NH2NH adsorbed on Rh(111) precovered with 2.5 Me-amd per nm², 1.57 nm² cell, Me-amd: N,N'-dimethylacetamidinate
functional: RPBE//rev-vdW-DF2
remark: the same calculation in rev-vdW-DF2 missed its lab check on clean surfaces; the clean surface's cell may differ in width
ΔE_ads relative to the clean surface (positive = weaker adsorption): 0.61 eV

N(CH3)2 adsorbed on Mo(321) precovered with 7.2 C per nm², 1.67 nm² cell
functional: rev-vdW-DF2
remark: this method missed its lab check on clean surfaces; the surface itself rearranges; the clean surface's cell may differ in width
ΔE_ads relative to the clean surface (positive = weaker adsorption): -0.44 eV

MoO2Br2 on Si-terminated Mo3Si(110) with 14.8 H atoms per nm² preadsorbed, periodic surface cell of 1.35 square nanometres
functional: optB88-vdW//rev-vdW-DF2
remark: the same calculation in rev-vdW-DF2 missed its lab check on clean surfaces; the layer rearranges into a higher form than its reference, and a lower one may exist; it may split as it lands
ΔE_ads relative to the clean surface (positive = weaker adsorption): 0.47 eV

O2 adsorbed on the Ir(111) surface with 1.2 preadsorbed Cp ligands per nm², periodic surface cell of 1.61 square nanometres
functional: r2SCAN+rVV10//rev-vdW-DF2
remark: the same calculation in rev-vdW-DF2 missed its lab check on clean surfaces; the clean surface's cell may differ in width
ΔE_ads relative to the clean surface (positive = weaker adsorption): -0.03 eV